Simulation summary

Q: What does r2SCAN give for an O atom (bonded to 2 Ga and 1 Zn; 3.48 Å from the defect) at an O vacancy (charge +2; the missing O was bonded to 2 In, 1 Ga and 1 Zn; nearest metals Zn at 2.5 Å, In at 2.5 Å, Ga at 2.7 Å, In at 2.8 Å and Zn at 3.1 Å) in InGaZnO4 in the amorphous phase (remark: such values missed their lab check; a learned potential made the glass)?
A: The NQCC C_Q for ¹⁷O is 5.49 MHz and the asymmetry ηQ of the quadrupole coupling tensor is 0.56.